compound & space group & functional & mean plasma frequency [eV] \\
\hline
Ag3 Sn1 & P63/mmc & r2SCAN, from the Fermi surface & 6.25 \\
Sc3OsC4 & Immm & r2SCAN+rVV10, from the Fermi surface & 3.57 \\